Calculated properties

monoclinic TlGaSe2 (space group C2/c), on the r2SCAN+rVV10 structure | G0W0 from HSE06 | computed min. direct gap 2.53 eV
NaYbP2S6 (space group P-1) | vdW-DF2 | magnetization M 0.1 Bohr magnetons per atom
skutterudite CeOs4P12 | HSE06, corrected for spin-orbit coupling | formation energy -0.8 eV atom⁻¹
pyrophanite (MnTiO3) (space group R-3) | PBE+D3 (remark: D3 may have made this false; the highest polar mode's) | zone-center transverse-optic mode frequency ωTO 632 1/cm